## Mo2TaC3 in P-6m2, no. 187
GGA-PBE results
electronic density of states near the Fermi level (within about 0.4 eV): 0.405 states/eV per atom

## Ga4VNbSc2Sb4 in C222, no. 21
GGA-PBEsol results
electronic density of states near the Fermi level (within about 0.4 eV): 0.517 states/eV per atom

## In5CdLi6 in P3m1, no. 156, -2.4% biaxial strain in the (0001) plane
PBE+D3(BJ) results
remark: doubtful
electronic density of states near the Fermi level (within about 0.4 eV): 0.135 states/eV per atom

## In2CuNi in P2/m, no. 10
GGA-PBEsol results
electronic density of states near the Fermi level (within about 0.4 eV): 0.360 states/eV per atom

## NbZr2Sr3O9 in P-3m1, no. 164, +2.25% uniaxial strain along [11-20]
GGA-PBE results
electronic density of states near the Fermi level (within about 0.4 eV): 0.203 states/eV per atom
strain energy Es: 3.584 meV/atom
uniaxial stress (tension positive): 4.068 GPa

## Al5V2 in P4/mbm, no. 127, +1% biaxial strain in the (001) plane, other dimensions held
LAK results
electronic density of states near the Fermi level (within about 0.4 eV): 0.520 states/eV per atom

## NbBiTe4 in P21/m, no. 11
GGA-PBE results
electronic density of states near the Fermi level (within about 0.4 eV): 0.691 states/eV per atom

## VWHf2O8 in Cmmm, no. 65
r2SCAN+rVV10 results
electronic density of states near the Fermi level (within about 0.4 eV): 0.299 states/eV per atom
near-EF spin polarization: 73.37 %
maximum local spin moment: 1.897 Bohr magnetons

## Ti8Si5Ge3 in P2/m
GGA-PBEsol results
electronic density of states near the Fermi level (within about 0.4 eV): 0.577 states/eV per atom
modulus of rigidity (Hill average): 60.41 GPa
Young's modulus E in the Hill approximation: 157.9 GPa

## Pt3Fe in P4/mmm, +1.2% biaxial strain in the (001) plane
PW91 results
electronic density of states near the Fermi level (within about 0.4 eV): 0.919 states/eV per atom
maximum local spin moment: 3.348 Bohr magnetons
measured: unstrained Pt3Fe (Cu3Au type, Pm-3m): ordered moment 3.3 μB (for Fe, atomically ordered, neutron diffraction)

## ordered NbMoGe0.5Si3.5 in P4mm, no. 99
GGA-PBE results
electronic density of states near the Fermi level (within about 0.4 eV): 0.269 states/eV per atom

## MoTiCN in Cm, no. 8, -1.2% biaxial strain in the (001) plane
DFT-LDA results
electronic density of states near the Fermi level (within about 0.4 eV): 0.376 states/eV per atom
strain energy Es: 5.627 meV/atom
mean in-plane stress (negative in compression): -7.388 GPa

## NiCo2RuSi8 in C2/m, no. 12, +2% biaxial strain in the (100) plane, other dimensions held
r²SCAN results
electronic density of states near the Fermi level (within about 0.4 eV): 0.356 states/eV per atom
strain energy Es: 13.33 meV/atom
mean in-plane stress (negative in compression): 7.919 GPa

## ordered Hf0.4Zr0.6S2 in I4/mmm, no. 139
GGA-PBE results
electronic density of states near the Fermi level (within about 0.4 eV): 0.206 states/eV per atom

## Co3RuSi8 in R-3m, no. 166, +2.4% biaxial strain in the (0001) plane, other dimensions held
r²SCAN results
electronic density of states near the Fermi level (within about 0.4 eV): 0.366 states/eV per atom
strain energy Es: 19.48 meV/atom
mean in-plane stress (negative in compression): 9.421 GPa

## VWZr2O8 in Cmmm, no. 65
GGA-PBEsol results
electronic density of states near the Fermi level (within about 0.4 eV): 0.490 states/eV per atom
near-EF spin polarization: 60.29 %
maximum local spin moment: 1.682 Bohr magnetons

## Ni8GeSi7 in Pm
DFT-LDA results
electronic density of states near the Fermi level (within about 0.4 eV): 0.281 states/eV per atom

## E-phase NiTiSi, at 9 GPa
GGA-PBEsol results
electronic density of states near the Fermi level (within about 0.4 eV): 0.496 states/eV per atom

## Y-123 (Cu3Ba2YO7)
LDA+U results
remark: doubtful
electronic density of states near the Fermi level (within about 0.4 eV): 0.280 states/eV per atom

## Nb2CN in Pmmm, no. 47
GGA-PBE results
electronic density of states near the Fermi level (within about 0.4 eV): 0.426 states/eV per atom

## Mo3Sb7 in Im-3m, no. 229, at 3 GPa
AM05 results
remark: doubtful
electronic density of states near the Fermi level (within about 0.4 eV): 0.716 states/eV per atom

## Ni3GeSi2 in Pmm2, no. 25, +2% biaxial strain in the (001) plane
RPBE results
electronic density of states near the Fermi level (within about 0.4 eV): 0.310 states/eV per atom

## Mn2Hg2N in Cmmm, no. 65
AM05 results
electronic density of states near the Fermi level (within about 0.4 eV): 0.639 states/eV per atom
maximum local spin moment: 4.271 Bohr magnetons

## hexagonal Laves phase Cr2Nb
PW91 results
electronic density of states near the Fermi level (within about 0.4 eV): 1.099 states/eV per atom

## Ti2WVO8 in Pmmm, no. 47, on the lattice of HfWTi2O8
GGA-PBEsol results
remark: doubtful: the average over energy may be far from the value at the Fermi level itself, and can even change the other way
electronic density of states near the Fermi level (within about 0.4 eV): 0.526 states/eV per atom
near-EF spin polarization: 49.76 %

## ordered Ta0.5Nb0.5WSi4 in Cmm2, no. 35, Cmm2 order with 25% unlike pairs
GGA-PBE results
electronic density of states near the Fermi level (within about 0.4 eV): 0.241 states/eV per atom

## TaNb2VO8 in P2/m, no. 10
GGA-PBEsol results
electronic density of states near the Fermi level (within about 0.4 eV): 0.461 states/eV per atom
near-EF spin polarization: 32.30 %
maximum local spin moment: 1.744 Bohr magnetons

## TaNb7C8 in P2/m, +2% biaxial strain in the (001) plane, other dimensions held
GGA-PBEsol results
electronic density of states near the Fermi level (within about 0.4 eV): 0.372 states/eV per atom
strain energy Es: 19.79 meV/atom
mean in-plane stress (negative in compression): 14.01 GPa

## Ru3TiO8 in Immm, no. 71, -0.8% biaxial strain in the (001) plane
r²SCAN results
electronic density of states near the Fermi level (within about 0.4 eV): 0.612 states/eV per atom
strain energy Es: 2.788 meV/atom
mean in-plane stress (negative in compression): -5.147 GPa

## PbNi4V4Si3 in P-43m, no. 215
DFT-LDA results
electronic density of states near the Fermi level (within about 0.4 eV): 0.969 states/eV per atom
near-EF spin polarization: 65.80 %
maximum local spin moment: 1.043 Bohr magnetons

## Co3Fe in P4/mmm, on the lattice of Pt3Fe
GGA-PBEsol results
electronic density of states near the Fermi level (within about 0.4 eV): 2.044 states/eV per atom
near-EF spin polarization: -41.99 %
maximum local spin moment: 3.020 Bohr magnetons

## ordered WSe0.25Te1.75 in Pm, no. 6, +3% biaxial strain in the (001) plane, other dimensions held
PBE+D3(BJ) results
electronic density of states near the Fermi level (within about 0.4 eV): 0.319 states/eV per atom
mean in-plane stress (negative in compression): 5.302 GPa